At the r2SCAN level, NaSrCaInO4 (space group P2/c) shows a crystal density of 4.95 g/cm^3 and a cohesive energy of the solid of 4.79 eV per atom. At the r2SCAN level, Tl2Mg10Cd4InAlSe16 (space group Pm) shows a crystal density of 4.46 g/cm^3 and a cohesive energy of the solid of 3.23 eV per atom.